DFT results

1. Si3Ge2Sn (P3m1): PET-OMat-S (machine-learned potential) elastic constant C44 35.97 GPa
2. rhombohedral BiSbSTe2 (R3m): PET-OMAD-S+D3(BJ) (machine-learned potential) elastic constant C44 34.65 GPa, Poisson's ratio (Hill average) 0.292